The point defect Ca_Sc in monoclinic wolframite NbO4Sc (1 out of 4) was studied in SOGGA11, where its total spin moment per cell equals 0.983 Bohr magnetons and its largest single-site spin moment (m_max) equals 0.089 Bohr magnetons.
Within PBEsol, Cd substituting for Ag in Cs3K2AgSb2 (space group R-3m) (1 in 4) (remark: doubtful) is found to have a total spin moment per cell of 0.241 Bohr magnetons and a largest single-site spin moment (m_max) of 0.018 Bohr magnetons.
The neutral point defect V_Mg (site 1 of 3) in Cd3Mg3S5Se (space group Pm) (24 atoms/cell) was studied in HSE06 (remark: doubtful), where its total spin moment per cell equals 2 Bohr magnetons.
Within r2SCAN, the point defect Rh_Pt in L12 Ni3Pt (space group Pm-3m) (1 out of 8) (remark: doubtful) is found to have a total spin moment per cell of 22.87 Bohr magnetons.